Formula & Symmetry & System & Theory & Remark & Isotropic ⁵³Cr hyperfine coupling a [MHz] & Axial ⁵³Cr hyperfine coupling b (A∥ = a + 2b) [MHz] \\
\hline
diamond cubic Si & Fd-3m & B on Si's site next to interstitial Cr, charge 0, spin 5/2, about C3v symmetry, nucleus: Cr with 1 B at 2.25 Å and 9 Si at 2.47 to 2.79 Å, part of the defect and with the most spin & DD-PBE0 on HSE06 geometries & transition-metal guests' couplings missed their lab check; the orbital term is left out, and may be large & 14.1 & 0.18 \\